Computed values

With HISS, we obtain for an O vacancy in amorphous InGaZnO4 of low density (5.24 g/cm³) (168-atom sample no. 1) (remark: a learned potential made the glass; not checked against measurements; corrected for the glass's own relaxation) a long-range E_m from the lowest-energy site in the +2 charge state of 1.57 eV.